compound, space group, case, method, result
SnWTaHf, "Cmcm, No. 63", -, DFT-PBEsol, bulk modulus 171 GPa
SnBeN2, "I-42d, No. 122", temperature: 300, Boltzmann equation in r²SCAN+rVV10, "r²SCAN+rVV10 κ_l,avg at T = 300 K 28.2 W/(m·K); κ_lat along the lowest-conductivity axis (T = 300 K, BTE, r²SCAN) 26.51 W/(m·K); κ_L anisotropy (max/min) at 300 K from the r²SCAN phonon BTE 1.10; mean phonon Γ/ω at 300 K (r2SCAN BTE) 0.46 %; coherence fraction κ_C/(κ_P + κ_C) at 300 K from r2SCAN BTE calculations 0.98 %"
RbB2AsO6, "I-42d, No. 122", -, Boltzmann equation in r²SCAN, "coherence fraction κ_C/(κ_P + κ_C) at 300 K from r2SCAN BTE calculations 42.77 %; κ_L anisotropy (max/min) at 300 K from the r²SCAN phonon BTE 1.17; κ_lat along the lowest-conductivity axis (T = 300 K, BTE, r²SCAN) 1.63 W/(m·K); mean phonon Γ/ω at 300 K (r2SCAN BTE) 3.10 %; r2SCAN direction-averaged lattice thermal conductivity κ_L at 300 K 1.82 W/(m·K)"
Mo2Hf2C3, "C2/m, No. 12", -, DFT-r2SCAN, magnetic moment per atom 0.0 μB/atom
Li2In3Ge3, Imm2, (110) surface, DFT-PBEsol, surface formation energy 0.7 J/m2
barium digermanide (BaGe2), "P-3m1, No. 164", spin-orbit: if heavy, anisotropic Eliashberg theory in r²SCAN, "anisotropic Eliashberg Tc with the r2SCAN functional (incl. SOC correction, if any) 0.0 K"
Al2CTe, P41212, -, DFT-r2SCAN, magnetic moment per atom 0.0 μB/atom
Zn2Ga3N4, Pbam, -, DFT-r2SCAN, magnetic moment per atom 0.0 μB/atom
Zr6Al5C9, P63/mmc, -, r²SCAN+rVV10, V/N 12 A^3/atom
Na2ZnF4, Pbam, (111) surface, DFT-r2SCAN, VBM depth below vacuum 6.9 eV
ScAgSe2, "R3m, No. 160", -, DFT-r2SCAN, E_form -1.3 eV per atom
LiInO2, R-3m, -, DFT-HSE06, magnetic moment per atom 0.0 μB/atom
PaNa3O4, "P2/c, No. 13", -, r²SCAN+rVV10, elastic shear modulus 38 GPa; elastic modulus (E) 96 GPa
NbTaS4, "R3m, No. 160", -, optB86b-vdW, V/N 19 A^3/atom
CdSnSe3, C2221, -, r²SCAN+rVV10, V/N 30 A^3/atom
Sn2CaS2(01-12) surface, "P-3m1, No. 164", -, r²SCAN+rVV10, surface formation energy 0.5 J/m2